crystal & symmetry & system & functional & remark & result \\
\hline
orthorhombic ScPtSi & Pnma, No. 62 & (101)-oriented surface & RPBE & - & adsorption energy of H by RPBE -0.40 eV; adsorption energy of S by RPBE -1.89 eV; adsorption energy of H less that of S by RPBE 1.49 eV \\
hexagonal ThRhSn & P-62m, No. 189 & (11-21)-oriented surface & RPBE & - & adsorption energy of H by RPBE -0.51 eV; adsorption energy of S by RPBE -2.28 eV; adsorption energy of H less that of S by RPBE 1.77 eV \\
hexagonal Zr$_{2}$ZnN & P6$_{3}$/mmc, No. 194 & slab: large & RPBE & −1.31 eV on another face & adsorption energy of H by RPBE -0.88 eV \\
orthorhombic LaZn$_{3}$In & Cmme, No. 67 & (110)-oriented surface & RPBE & relaxed again to a volume 8% larger than its try's & adsorption energy of H by RPBE -0.08 eV \\
K2Ag2GeS4 & Fddd & (011) surface & RPBE & relaxed again to a c axis 8% longer than its try's & adsorption energy of H by RPBE 1.21 eV \\
Pd7In & I4/mmm & (114) surface & RPBE & - & adsorption energy of H by RPBE -0.44 eV \\
cubic LiTmCu$_{4}$ & F-43m, No. 216 & - & RPBE & - & adsorption energy of H by RPBE -0.29 eV; adsorption energy of OH by RPBE -1.48 eV; adsorption energy of H less that of OH by RPBE 1.19 eV \\
rhombohedral Nd$_{2}$Ga$_{2}$Se & R-3m, No. 166 & (01-15)-oriented surface & RPBE & - & adsorption energy of H by RPBE -0.16 eV \\
Hf2Si & I4/mcm & - & RPBE & - & adsorption energy of H by RPBE -0.883 eV \\
monoclinic CuBeGaSe$_{3}$ & Cc, No. 9 & (010)-oriented surface & RPBE & - & adsorption energy of H by RPBE 0.58 eV \\
η′-Cu$_{6}$Sn$_{5}$ & - & (112)-oriented surface & RPBE & - & adsorption energy of H by RPBE 0.08 eV; adsorption energy of O by RPBE 0.92 eV; adsorption energy of H less that of O by RPBE -0.84 eV \\
monoclinic Nb$_{10}$C$_{7}$ & C2/m, No. 12 & (10-1)-oriented surface, slab: large & RPBE & - & adsorption energy of H by RPBE -0.821 eV \\
Zr5As2Te4 & C2/m & (20-1) surface, slab: large & RPBE & - & adsorption energy of H by RPBE -0.13 eV \\
hexagonal Co$_{3}$Ru & P-6m2, No. 187 & (0001)-oriented surface & RPBE & - & adsorption energy of H by RPBE -0.43 eV; adsorption energy of CO by RPBE -1.594 eV; adsorption energy of H less that of CO by RPBE 1.17 eV \\
cubic Sm$_{3}$InC & Pm-3m, No. 221 & (100)-oriented surface & RPBE & - & adsorption energy of H by RPBE -0.78 eV; adsorption energy of N by RPBE -1.95 eV; adsorption energy of H less that of N by RPBE 1.172 eV \\
BCo4Sm (10-10) & P6/mmm & - & RPBE & - & adsorption energy of H by RPBE -0.82 eV; adsorption energy of S by RPBE -3.023 eV; adsorption energy of H less that of S by RPBE 2.20 eV \\